Simulation summary

MgIr4 (I4/m, tetragonal), (110) surface plane, d_slab = 8.6 Å by r²SCAN → work function φ 5.17 eV
L12 Pt3Pb (Pm-3m, cubic) by r²SCAN → lattice parameter a 4.093 Å, D_calc 19.18 g/cc, average nearest-neighbor distance 2.895 Å, average distance from Pt to its 12 nearest neighbors 2.895 Å [experimental value: a = 4.05 Å (AuCu3 I type (L1_2))]
SrMgGe (Pnma, orthorhombic) by HSE → calculated minimum direct energy gap 0.398 eV
SrCrNiP2 (I-4m2), neutral Sr vacancy, 25-atom cell, from the pure elements by OFR2 (remark: doubtful: it includes the strain energy of another functional's geometry) → formation energy 2.32 eV
BeHg6Te7 (R3, rhombohedral), cadmium dopant on a mercury site (site 1 of 2), 1 out of 12 by r²SCAN → calculated E_LUMO − E_HOMO 0.138 eV
Ti3Cr3CN5 (P3m1, trigonal), phosphorus dopant on a nitrogen site (site 1 of 5), 1 out of 20 by HSE (remark: not the ground state; doubtful: the cell isn't fully relaxed) → density of states N(E) averaged over approximately E_F ± 0.4 eV 0.150 states/eV per atom, spin polarization around the Fermi energy -11.80 %, net spin magnetic moment per cell 33.98 μ_B, maximum atom-resolved spin moment 2.667 μ_B
TaCuZn2 (P4mm, tetragonal), (110) surface plane, d_slab = 7.9 Å by mBEEF → density of states N(E) averaged over approximately E_F ± 0.2 eV 0.533 states/eV per atom
Pb3SnSSe3 (Pmm2), neutral Se vacancy (site 3 of 3), 32-atom cell, from the pure elements by LDA (remark: doubtful) → formation energy 2.36 eV